{"compound": "NbW2MoS8", "space_group": "Pmm2, No. 25", "system": "-2% biaxial strain in the (010) plane", "method": "PBE+D3(BJ)", "remark": "doubtful", "mean density of states in a window of roughly ±0.4 eV centred on EF [states/eV per atom]": 0.238}
{"compound": "TiTaN2O", "space_group": "Fmmm, No. 69", "method": "optB88-vdW", "E_f [eV/atom]": -1.66}
{"compound": "Sr2Pd4As2SbP", "space_group": "P4mm", "method": "PET-MAD-S 1.6 (machine-learned potential)", "average volume per atom [A^3/atom]": 20.3}
{"compound": "KScHf2O6", "space_group": "I-42m, No. 121", "method": "DFT (PBEsol)", "remark": "doubtful", "electron effective mass m* [m0]": 4.01}